Computed values

compound; symmetry; case; method; remark; relative resistivity change in a transverse magnetic field (orbital effect, averaged over three axes, B times mean free path of 100 T nm) [%]; relative resistivity change in a transverse magnetic field (orbital effect, averaged over three axes, B times mean free path of 1000 T nm) [%]; three-axis-averaged longitudinal orbital magnetoresistance at Bλ = 100 T·nm [%]; three-axis-averaged longitudinal orbital magnetoresistance at Bλ = 1000 T·nm [%]
LuPtAs; P6_3/mmc, hexagonal; r2SCAN lattice parameters and atomic positions; r²SCAN with spin–orbit coupling + Boltzmann transport with a constant mean free path; not checked against measurements; 0.56; 19; 0.18; 4.8
FeSi-type PdAl; -; r2SCAN lattice parameters and atomic positions; HSE06 + Boltzmann transport with a constant mean free path; not checked against measurements; 1.7; 64; 0.62; 15
LiCaPb; P-6m2; r2SCAN structure; HSE06 + Boltzmann transport with a constant mean free path; not checked against measurements; 1.4; 37; 0.32; 3.8
HfTe3; P2_1/m, monoclinic; r2SCAN-relaxed structure, b < a < c; LAK + Boltzmann transport with a constant mean free path; "not checked against measurements; without dispersion, so weakly bound layers or chains may lie too far apart"; 1.7; 42; 0.83; 14
inverse perovskite Ba3PbO; -; r2SCAN lattice parameters and atomic positions; HSE06 + Boltzmann transport with a constant mean free path; "not checked against measurements; without dispersion, so weakly bound layers or chains may lie too far apart; its Fermi surface is small, so slight doping could change this greatly; it has a gap, or nearly one, in some functional, so may be no metal"; 23; 590; 3.4; 14
Zr2Cd; I4/mmm, tetragonal; r2SCAN lattice parameters and atomic positions; r²SCAN with spin–orbit coupling + Boltzmann transport with a constant mean free path; not checked against measurements; 1.4; 55; 0.70; 17
YPdAl; Pnma; r2SCAN structure, axes b < a < c; r²SCAN + Boltzmann transport with a constant mean free path; not checked against measurements; 2.1; 43; 0.78; 13
MoSi2-type Ti2Pd; I4/mmm; r2SCAN structure; r²SCAN with spin–orbit coupling + Boltzmann transport with a constant mean free path; not checked against measurements; 0.48; 19; 0.29; 11